{"compound": "Ga₈PAs₇", "space_group": "I-42m, No. 121", "system": "tin substitutional on gallium (Sn_Ga) (next to 3 As and 1 P), 1 in 16", "method": "MS-PBEl", "remark": "doubtful: it includes the strain energy of another functional's geometry", "substitution energy [eV]": 1.4}
{"compound": "AgIn5Te8", "space_group": "P-42m", "system": "Se substituting for Te (next to 1 Ag and 2 In), 1 in 16", "method": "DFT-LDA", "remark": "doubtful: it includes the strain energy of another functional's geometry", "substitution energy [eV]": -0.3}
{"compound": "FeGa₃", "space_group": "P4₂/mnm, No. 136", "system": "zirconium substitutional on gallium (Zr_Ga) (2-fold site), 1 in 24", "method": "MACE-MPA-0 (machine-learned potential)", "substitution energy [eV]": 0.1}
{"compound": "PdAuO₂", "space_group": "P6₃/mmc, No. 194", "system": "gallium substitutional on gold (Ga_Au), 1 in 8", "method": "BLYP", "remark": "doubtful: it includes the strain energy of another functional's geometry", "substitution energy [eV]": -1.1}
{"compound": "Ge", "space_group": "P4₃2₁2, No. 96", "system": "substitutional lead (Pb_Ge) (site 1 of 2), 1 in 48", "method": "PET-MAD-S 1.6 (machine-learned potential)", "substitution energy [eV]": 0.8}
{"compound": "PdNi2S4", "space_group": "I41/amd", "system": "Co substituting for Ni, 1 in 8", "method": "DFT (PBEsol)", "substitution energy [eV]": -0.5}
{"compound": "Sn₃GeSe₄", "space_group": "Pm, No. 6", "system": "bismuth substitutional on selenium (Bi_Se) (site 1 of 4), 1 in 16", "method": "r2SCAN+SOC", "remark": "doubtful: it includes the strain energy of another functional's geometry", "substitution energy [eV]": 1.7}
{"compound": "CsCl-type VRu", "system": "nickel substitutional on vanadium (Ni_V), 1 in 16", "method": "SevenNet-0 (machine-learned potential)", "substitution energy [eV]": 0.2}
{"compound": "Mn2Co3Ge", "space_group": "P-3m1", "system": "Sb substituting for Ge, 1 in 6", "method": "r2SCAN meta-GGA", "substitution energy [eV]": 0.5}
{"compound": "Mg₂Pt₃Si", "space_group": "R-3m, No. 166", "system": "lead substitutional on magnesium (Pb_Mg), 1 in 8", "method": "r2SCAN meta-GGA", "substitution energy [eV]": 2.2}
{"compound": "Ag₂ZnGeTe₄", "space_group": "I-4, No. 82", "system": "bismuth substitutional on tellurium (Bi_Te), 1 in 16", "method": "MACE-MPA-0 (machine-learned potential)", "substitution energy [eV]": 1.0}
{"compound": "rhombohedral LaAlO₃", "space_group": "R-3c, No. 167", "system": "hafnium substitutional on aluminum (Hf_Al), 1 in 8", "method": "r2SCAN+rVV10", "substitution energy [eV]": 2.0}
{"compound": "SnSi₆C₂Ge₅", "space_group": "P1, No. 1", "system": "antimony substitutional on germanium (Sb_Ge) (site 1 of 5), 1 in 10", "method": "r2SCAN meta-GGA", "substitution energy [eV]": 1.1}
{"compound": "PtPb₂", "space_group": "I4/mcm, No. 140", "system": "arsenic substitutional on lead (As_Pb), 1 in 16", "method": "r2SCAN+rVV10", "substitution energy [eV]": 0.4}
{"compound": "Tl2Te3", "space_group": "C2/m", "system": "Sb substituting for Te (4-fold site), 1 in 18", "method": "DFT-LDA", "remark": "doubtful: it includes the strain energy of another functional's geometry", "substitution energy [eV]": -0.2}
{"compound": "CdSnSCl₂", "space_group": "Cmcm, No. 63", "system": "oxygen substitutional on chlorine (O_Cl), 1 in 12", "method": "r2SCAN+rVV10", "substitution energy [eV]": 1.0}